First-principles data

formula	space group	functional	result
Au₄Mg₂Sr₃	C2/m, no. 12	DFT-r2SCAN	Sr 4d partial density of states at the Fermi level per eV per Sr atom 0.60; Au 5d partial density of states at the Fermi level per eV per Au atom 0.044
Hf₂MgC	P6₃/mmc, no. 194	DFT-r2SCAN	Hf 5d partial density of states at the Fermi level per eV per Hf atom 0.76; C 2p partial density of states at the Fermi level per eV per C atom 0.11
MnFe₂Si	P4/mmm, no. 123	DFT-r2SCAN	Fe 3d partial density of states at the Fermi level per eV per Fe atom 0.32; Mn 3d partial density of states at the Fermi level per eV per Mn atom 0.38; Si 3p partial density of states at the Fermi level per eV per Si atom 0.094
Co₅Mn₂Ti	I4/mmm, no. 139	DFT-r2SCAN	Ti 3d partial density of states at the Fermi level per eV per Ti atom 0.54; Mn 3d partial density of states at the Fermi level per eV per Mn atom 0.29; Co 3d partial density of states at the Fermi level per eV per Co atom 0.58